DFT results

With DFT (r2SCAN), we obtain for a germanium dangling bond back-bonded to three oxygen atoms near the interface of GeO$_{2}$ with Ge(001) (3.7 Å into the amorphous GeO2 from interface 2, total charge 0, reaction: Ge• + HCl → Ge-Cl + H) (remark: one path at one site in one model; the released atom ends up bonded, not free; an end point may not be fully relaxed; the path dips below its start; not checked against measurements) an energy of the initial state relative to the neutral dangling bond alone and HCl in the gas of -0.22 eV.
Calculations on a Si_3≡Si• centre near the interface of SiO$_{2}$ on Si$_{0.75}$Ge$_{0.25}$(001) strained to Si (0.8 Å into the Si0.75Ge0.25 from interface 2, total charge 0, reaction: Si• + HCl → Si-Cl + H) with RPBE (remark: one path at one site in one model; the released atom ends up bonded, not free; not checked against measurements) yield an energy of the initial state relative to the neutral dangling bond alone and HCl in the gas of 1.79 eV, an energy of the transition state relative to the neutral dangling bond alone and HCl in the gas of 2.05 eV, an energy of the final state relative to the neutral dangling bond alone and HCl in the gas of 1.11 eV and a reaction energy from separated reactants to separated products of 1.78 eV.
Calculations on a Si dangling bond (backed by two N and one O) near the interface of Si4O5N2 on Si(001) (1.9 Å into the amorphous Si4O5N2 from interface 1, total charge 0, reaction: Si• + HCl → Si-Cl + H) with RPBE (remark: one path at one site in one model; an end point may not be fully relaxed; not checked against measurements) yield an energy of the initial state relative to the neutral dangling bond alone and HCl in the gas of 0.21 eV, an energy of the transition state relative to the neutral dangling bond alone and HCl in the gas of 1.12 eV, an energy of the final state relative to the neutral dangling bond alone and HCl in the gas of 0.86 eV and a reaction energy from separated reactants to separated products of 0.64 eV.
With LC-ωPBE, we obtain for a Si dangling bond (backed by three Si) near the interface of HfO2 on Si(001) (0.7 Å into the Si from interface 2, the lower (001) face of Si against HfO2, total charge 0, reaction: Si• + HCl → Si-Cl + H) (remark: one path at one site in one model; the bonds that change differ from those named; the released atom ends up bonded, not free; an end point may not be fully relaxed; not checked against measurements) an energy of the initial state relative to the neutral dangling bond alone and HCl in the gas of 0.48 eV, an energy of the transition state relative to the neutral dangling bond alone and HCl in the gas of 0.70 eV and a reaction energy from separated reactants to separated products of 0.15 eV.